TaMnBe [Cmcm] | r2SCAN | net moment 0.00 μB per atom
rhombohedral Ge2Te [R3m, rhombohedral] | r2SCAN+D4 | net moment 0.00 μB per atom
monoclinic Bi2InSe4Cl [C2/m, monoclinic] | r2SCAN+rVV10 | net moment 0.00 μB per atom
Cs4Ni2Co2O9 [P-3m1] | r2SCAN | net moment 0.00 μB per atom
tetragonal CsHgClF2 [P4/mmm, tetragonal] | r2SCAN+rVV10 | net moment 0.00 μB per atom
trigonal KSbF6 (potassium hexafluoroantimonate(V)) [P-31c, trigonal] | r2SCAN | net moment 0.00 μB per atom
orthorhombic GdMoC2 [Pnma, orthorhombic] | r2SCAN | net moment 0.00 μB per atom
tetragonal Mn4O3Se [P-4m2, tetragonal] | r2SCAN+rVV10 | net moment 0.00 μB per atom
K4MgBeSi4O12 [I-4] | r2SCAN | net moment 0.00 μB per atom
triclinic Ag6Al2Si2O9 [P-1, triclinic] | r2SCAN | net moment 0.00 μB per atom
cubic HfVF6 [Fm-3m, cubic] | HSE06 | net moment 0.00 μB per atom
ilmenite-type NaMgCl3 | r2SCAN+rVV10 | net moment 0.00 μB per atom
tetragonal Rb3FeO2 [P42/mnm, tetragonal] | r2SCAN | net moment 0.00 μB per atom
erniggliite (Tl2SnAs2S6) | PBE | net moment 0.00 μB per atom
Li6MgSiH4 [I4/mmm] | r2SCAN | net moment 0.00 μB per atom
monoclinic LaYNiMnO6 [P21, monoclinic] | r2SCAN (remark: the magnetic order is undecided) | net moment 0.50 μB per atom
PbI2 [Fm-3m] | PBE | net moment 0.00 μB per atom
tetragonal TiFeCo2Al2 [I4/mmm, tetragonal] | r2SCAN | net moment 0.00 μB per atom
Na3LuI6 [C2] | r2SCAN+rVV10 | net moment 0.00 μB per atom
monoclinic K2CuAuCl6 [C2/m, monoclinic] | r2SCAN+rVV10 | net moment 0.00 μB per atom
monoclinic CeMg8Al [C2/m, monoclinic] | PBE | net moment 0.00 μB per atom
cubic Cd2NiO4 [Fd-3m, cubic] | r2SCAN (remark: the magnetic order is undecided) | net moment 0.57 μB per atom
cubic YKrCl3 [Pm-3m, cubic] | r2SCAN+rVV10 | net moment 0.00 μB per atom
rhombohedral Mn2Co2Ga [R-3m, rhombohedral] | r2SCAN | net moment 0.00 μB per atom
CsSrLuCl6 [P-31c] | PBE | net moment 0.00 μB per atom
monoclinic Sc5Re2O12 [C2/m, monoclinic] | PBE | net moment 0.00 μB per atom
cubic antiperovskite manganese antimony nitride | PBE | net moment 0.54 μB per atom
stannite-type Cu2ZnGeTe4 | HSEsol | net moment 0.00 μB per atom
tetragonal BaRh2B2 [I4/mmm, tetragonal] | PBE | net moment 0.00 μB per atom
LiMn3O6 [P1] | r2SCAN+U | net moment 0.00 μB per atom
trigonal Li3La3Zn2Ge4 [P-3m1, trigonal] | r2SCAN | net moment 0.00 μB per atom
tetragonal Ba2Ti2Fe2As4O [I4/mmm, tetragonal] | r2SCAN | net moment 0.00 μB per atom